{"compound": "Cs2Y2S3Te", "space_group": "No. 156", "system": "neutral yttrium vacancy (next to 6 S), 32 atoms/cell", "method": "r2SCAN+D3(BJ)-ATM", "remark": "doubtful: the moment doesn't fit the electron count, so bands are partly filled on this k-mesh", "net spin moment of the cell [μB]": 2.556, "largest spin moment on one atom [μB]": 0.471}
{"compound": "HfZr2", "space_group": "P6/mmm", "system": "(11-20) surface, 9.9 Å film", "method": "r2SCAN+SOC", "density of states within about 0.2 eV of the Fermi level [states/eV per atom]": 1.306}
{"compound": "Ba2MgCu2", "space_group": "No. 127", "system": "neutral copper vacancy, 40-atom cell, chemical potentials of the pure elements", "method": "N12", "remark": "doubtful: it includes the strain energy of another functional's geometry", "formation energy [eV]": -0.2}
{"compound": "ZrMoN", "space_group": "No. 129", "system": "(101) slab, thickness t = 11.8 Å", "method": "MVS", "work function [eV]": 4.1}